Calculated properties

trigonal WSeS (P$\bar{3}$m1) (temperature: 300, mass of: S, mass: 79.0) was studied in Boltzmann equation in r2SCAN+rVV10, with S's mass set to 79, where its Tr(κ$_{ph}$)/3 at room temperature from the phonon Boltzmann equation at the r2SCAN level, with one atomic species assigned a different mass equals 41.06 W/(m·K), its maximum directional κ$_L$ at room temperature from the r2SCAN phonon Boltzmann transport equation with one element's mass modified equals 60.86 W/(m·K), its lowest directional κ$_L$ at room temperature (r2SCAN, phonon BTE, mass of one element altered) equals 1.45 W/(m·K), its ratio of κ$_{ph}$ along the most conductive direction to that along the least conductive at room temperature with one element assigned a different mass (Boltzmann transport, r²SCAN meta-GGA) equals 42.12, its κ$_{lat}$ (avg., isotopically pure, 300 K, r2SCAN-BTE, mass of one element modified) equals 43.71 W/(m·K) and its average frequency-normalised phonon broadening at room temperature from Boltzmann transport in r2SCAN with a modified mass for one element equals 0.20 %. Within Boltzmann equation in r2SCAN+rVV10, with S's mass set to 9, rhombohedral ordered ZnSe$_{0.5}$S$_{0.5}$ (R3m) (temperature: 300, mass of: S, mass: 9.0) is found to have a Tr(κ$_{ph}$)/3 at room temperature from the phonon Boltzmann equation at the r2SCAN level, with one atomic species assigned a different mass of 18.90 W/(m·K), a maximum directional κ$_L$ at room temperature from the r2SCAN phonon Boltzmann transport equation with one element's mass modified of 19.65 W/(m·K), a lowest directional κ$_L$ at room temperature (r2SCAN, phonon BTE, mass of one element altered) of 17.41 W/(m·K), a ratio of κ$_{ph}$ along the most conductive direction to that along the least conductive at room temperature with one element assigned a different mass (Boltzmann transport, r²SCAN meta-GGA) of 1.13, a κ$_{lat}$ (avg., isotopically pure, 300 K, r2SCAN-BTE, mass of one element modified) of 20.24 W/(m·K) and an average frequency-normalised phonon broadening at room temperature from Boltzmann transport in r2SCAN with a modified mass for one element of 0.84 %. Within Boltzmann equation in r2SCAN, with Mg's mass set to 65.4, orthorhombic MgBe$_2$S$_3$ (Cmc2$_1$) (temperature: 300, mass of: Mg, mass: 65.4) is found to have a Tr(κ$_{ph}$)/3 at room temperature from the phonon Boltzmann equation at the r2SCAN level, with one atomic species assigned a different mass of 16.40 W/(m·K), a maximum directional κ$_L$ at room temperature from the r2SCAN phonon Boltzmann transport equation with one element's mass modified of 17.73 W/(m·K), a lowest directional κ$_L$ at room temperature (r2SCAN, phonon BTE, mass of one element altered) of 14.94 W/(m·K), a ratio of κ$_{ph}$ along the most conductive direction to that along the least conductive at room temperature with one element assigned a different mass (Boltzmann transport, r²SCAN meta-GGA) of 1.19, a κ$_{lat}$ (avg., isotopically pure, 300 K, r2SCAN-BTE, mass of one element modified) of 17.06 W/(m·K) and an average frequency-normalised phonon broadening at room temperature from Boltzmann transport in r2SCAN with a modified mass for one element of 0.76 %. zinc-blende ZnS (temperature: 300, mass of: S, mass: 30.1) was studied in Boltzmann equation in r2SCAN, with S's mass set to 30.1, where its Tr(κ$_{ph}$)/3 at room temperature from the phonon Boltzmann equation at the r2SCAN level, with one atomic species assigned a different mass equals 35.66 W/(m·K), its maximum directional κ$_L$ at room temperature from the r2SCAN phonon Boltzmann transport equation with one element's mass modified equals 35.66 W/(m·K), its lowest directional κ$_L$ at room temperature (r2SCAN, phonon BTE, mass of one element altered) equals 35.66 W/(m·K), its ratio of κ$_{ph}$ along the most conductive direction to that along the least conductive at room temperature with one element assigned a different mass (Boltzmann transport, r²SCAN meta-GGA) equals 1.00, its κ$_{lat}$ (avg., isotopically pure, 300 K, r2SCAN-BTE, mass of one element modified) equals 40.35 W/(m·K) and its average frequency-normalised phonon broadening at room temperature from Boltzmann transport in r2SCAN with a modified mass for one element equals 1.54 %. Within Boltzmann equation in r2SCAN, with Zn's mass set to 114.8, kesterite-type Cu$_2$ZnSiSe$_4$ (temperature: 300, mass of: Zn, mass: 114.8) is found to have a Tr(κ$_{ph}$)/3 at room temperature from the phonon Boltzmann equation at the r2SCAN level, with one atomic species assigned a different mass of 4.77 W/(m·K), a maximum directional κ$_L$ at room temperature from the r2SCAN phonon Boltzmann transport equation with one element's mass modified of 4.84 W/(m·K), a lowest directional κ$_L$ at room temperature (r2SCAN, phonon BTE, mass of one element altered) of 4.73 W/(m·K), a ratio of κ$_{ph}$ along the most conductive direction to that along the least conductive at room temperature with one element assigned a different mass (Boltzmann transport, r²SCAN meta-GGA) of 1.02, a κ$_{lat}$ (avg., isotopically pure, 300 K, r2SCAN-BTE, mass of one element modified) of 4.82 W/(m·K) and an average frequency-normalised phonon broadening at room temperature from Boltzmann transport in r2SCAN with a modified mass for one element of 2.68 %. Within Boltzmann equation in r2SCAN+rVV10, with Pt's mass set to 58.7, cubic PtSiS (P2$_1$3) (temperature: 300, mass of: Pt, mass: 58.7) is found to have a Tr(κ$_{ph}$)/3 at room temperature from the phonon Boltzmann equation at the r2SCAN level, with one atomic species assigned a different mass of 42.20 W/(m·K), a maximum directional κ$_L$ at room temperature from the r2SCAN phonon Boltzmann transport equation with one element's mass modified of 42.20 W/(m·K), a lowest directional κ$_L$ at room temperature (r2SCAN, phonon BTE, mass of one element altered) of 42.20 W/(m·K), a ratio of κ$_{ph}$ along the most conductive direction to that along the least conductive at room temperature with one element assigned a different mass (Boltzmann transport, r²SCAN meta-GGA) of 1.00, a κ$_{lat}$ (avg., isotopically pure, 300 K, r2SCAN-BTE, mass of one element modified) of 43.44 W/(m·K) and an average frequency-normalised phonon broadening at room temperature from Boltzmann transport in r2SCAN with a modified mass for one element of 0.17 %. sulvanite-type Cu3VTe4 (P-43m) (temperature: 300, mass of: V, mass: 180.9) was studied in Boltzmann equation in r2SCAN+rVV10, with V's mass set to 180.9, where its Tr(κ$_{ph}$)/3 at room temperature from the phonon Boltzmann equation at the r2SCAN level, with one atomic species assigned a different mass equals 5.78 W/(m·K), its maximum directional κ$_L$ at room temperature from the r2SCAN phonon Boltzmann transport equation with one element's mass modified equals 5.78 W/(m·K), its lowest directional κ$_L$ at room temperature (r2SCAN, phonon BTE, mass of one element altered) equals 5.78 W/(m·K), its ratio of κ$_{ph}$ along the most conductive direction to that along the least conductive at room temperature with one element assigned a different mass (Boltzmann transport, r²SCAN meta-GGA) equals 1.00, its κ$_{lat}$ (avg., isotopically pure, 300 K, r2SCAN-BTE, mass of one element modified) equals 5.85 W/(m·K) and its average frequency-normalised phonon broadening at room temperature from Boltzmann transport in r2SCAN with a modified mass for one element equals 0.96 %. rhombohedral Sc$_3$In$_5$O$_{12}$ (R$\bar{3}$) (temperature: 300, mass of: Sc, mass: 114.8) was studied in Boltzmann equation in r2SCAN, with Sc's mass set to 114.8, where its Tr(κ$_{ph}$)/3 at room temperature from the phonon Boltzmann equation at the r2SCAN level, with one atomic species assigned a different mass equals 11.20 W/(m·K), its maximum directional κ$_L$ at room temperature from the r2SCAN phonon Boltzmann transport equation with one element's mass modified equals 11.40 W/(m·K), its lowest directional κ$_L$ at room temperature (r2SCAN, phonon BTE, mass of one element altered) equals 11.10 W/(m·K), its ratio of κ$_{ph}$ along the most conductive direction to that along the least conductive at room temperature with one element assigned a different mass (Boltzmann transport, r²SCAN meta-GGA) equals 1.03, its κ$_{lat}$ (avg., isotopically pure, 300 K, r2SCAN-BTE, mass of one element modified) equals 11.20 W/(m·K) and its average frequency-normalised phonon broadening at room temperature from Boltzmann transport in r2SCAN with a modified mass for one element equals 1.75 %. LiVMo2Se6 (P63/mcm) (temperature: 300, mass of: Li, mass: 1.0) was studied in Boltzmann equation in r2SCAN, with Li's mass set to 1, where its Tr(κ$_{ph}$)/3 at room temperature from the phonon Boltzmann equation at the r2SCAN level, with one atomic species assigned a different mass equals 24.28 W/(m·K), its maximum directional κ$_L$ at room temperature from the r2SCAN phonon Boltzmann transport equation with one element's mass modified equals 35.28 W/(m·K), its lowest directional κ$_L$ at room temperature (r2SCAN, phonon BTE, mass of one element altered) equals 2.28 W/(m·K), its ratio of κ$_{ph}$ along the most conductive direction to that along the least conductive at room temperature with one element assigned a different mass (Boltzmann transport, r²SCAN meta-GGA) equals 15.45, its κ$_{lat}$ (avg., isotopically pure, 300 K, r2SCAN-BTE, mass of one element modified) equals 25.58 W/(m·K) and its average frequency-normalised phonon broadening at room temperature from Boltzmann transport in r2SCAN with a modified mass for one element equals 1.10 %. KO4ScZn2 (R-3m) (temperature: 300, mass of: Sc, mass: 115.0) was studied in Boltzmann equation in r2SCAN, with Sc's mass set to 115, where its Tr(κ$_{ph}$)/3 at room temperature from the phonon Boltzmann equation at the r2SCAN level, with one atomic species assigned a different mass equals 12.92 W/(m·K), its maximum directional κ$_L$ at room temperature from the r2SCAN phonon Boltzmann transport equation with one element's mass modified equals 15.51 W/(m·K), its lowest directional κ$_L$ at room temperature (r2SCAN, phonon BTE, mass of one element altered) equals 7.75 W/(m·K), its ratio of κ$_{ph}$ along the most conductive direction to that along the least conductive at room temperature with one element assigned a different mass (Boltzmann transport, r²SCAN meta-GGA) equals 2.00, its κ$_{lat}$ (avg., isotopically pure, 300 K, r2SCAN-BTE, mass of one element modified) equals 13.36 W/(m·K) and its average frequency-normalised phonon broadening at room temperature from Boltzmann transport in r2SCAN with a modified mass for one element equals 1.92 %. Within Boltzmann equation in r2SCAN, with K's mass set to 85.5, KIrO2 (P63/mmc) (temperature: 300, mass of: K, mass: 85.5) is found to have a Tr(κ$_{ph}$)/3 at room temperature from the phonon Boltzmann equation at the r2SCAN level, with one atomic species assigned a different mass of 37.52 W/(m·K), a maximum directional κ$_L$ at room temperature from the r2SCAN phonon Boltzmann transport equation with one element's mass modified of 52.83 W/(m·K), a lowest directional κ$_L$ at room temperature (r2SCAN, phonon BTE, mass of one element altered) of 6.89 W/(m·K), a ratio of κ$_{ph}$ along the most conductive direction to that along the least conductive at room temperature with one element assigned a different mass (Boltzmann transport, r²SCAN meta-GGA) of 7.66, a κ$_{lat}$ (avg., isotopically pure, 300 K, r2SCAN-BTE, mass of one element modified) of 39.58 W/(m·K) and an average frequency-normalised phonon broadening at room temperature from Boltzmann transport in r2SCAN with a modified mass for one element of 0.56 %. Within Boltzmann equation in r2SCAN, with Po's mass set to 127.6, cubic RaPo (Fm$\bar{3}$m) (temperature: 300, mass of: Po, mass: 127.6) is found to have a Tr(κ$_{ph}$)/3 at room temperature from the phonon Boltzmann equation at the r2SCAN level, with one atomic species assigned a different mass of 4.42 W/(m·K), a maximum directional κ$_L$ at room temperature from the r2SCAN phonon Boltzmann transport equation with one element's mass modified of 4.42 W/(m·K), a lowest directional κ$_L$ at room temperature (r2SCAN, phonon BTE, mass of one element altered) of 4.42 W/(m·K), a ratio of κ$_{ph}$ along the most conductive direction to that along the least conductive at room temperature with one element assigned a different mass (Boltzmann transport, r²SCAN meta-GGA) of 1.00, a κ$_{lat}$ (avg., isotopically pure, 300 K, r2SCAN-BTE, mass of one element modified) of 4.42 W/(m·K) and an average frequency-normalised phonon broadening at room temperature from Boltzmann transport in r2SCAN with a modified mass for one element of 1.21 %.